With PBEsol ΔSCF on r2SCAN+rVV10 geometries, we obtain for a C atom (bonded to O and 2 C, and to O of the surface) of intact adsorbed hexafluoroacetylacetone (enol) on hydroxylated (001) surface of monoclinic HfO2 with 7.6 bridging OH groups per nm² (adsorbate coverage of 0.95 per nm²) (remark: its lab check passed, but had no case like this; at best metastable, as a reacted form is lower) a C 1s BE (vs. E_vac of the adsorbate-free surface, one-point calibration to experiment) of 294.00 eV. Calculations on a surface C atom (bonded to 3 H, and to S of the adsorbate; 0.8 Å below the adsorbate-free surface's top heavy atom) beside reacted SO2 (turned into CH3O2S (with CH3 from the slab, on Si)) on α-cristobalite SiO2(101) surface with 2.4 OSi(CH3)3 and 2.4 OH groups per nm² (adsorbate coverage of 0.61 per nm²) with r2SCAN ΔSCF on r2SCAN+rVV10 geometries (remark: its lab check passed, but had no case like this; one of several forms of this termination; other products may be lower) yield a C 1s BE (vs. E_vac of the adsorbate-free surface, one-point calibration to experiment) of 289.69 eV.